First-principles data

We ran r2SCAN on the Fe2 Si2 Sm1(103) surface (I4/mmm, no. 139) and found that its work function φ is 3.8 eV. When Sr16Ge3As2Te7 (P1) is calculated with r2SCAN+rVV10, the ΔEf is -1.4 eV per atom. We ran r2SCAN on Cs2 Ir1 La4 Si11 (P-6m2, no. 187) and found that its cell volume per atom is 25 Å³ per atom. We ran PET-MAD, by classical dynamics on AlB2-type vanadium diboride (temperature: 1600) and found that its average linear CTE (300–1600 K, MD with a universal MLIP) is 11.7 10⁻⁶/K.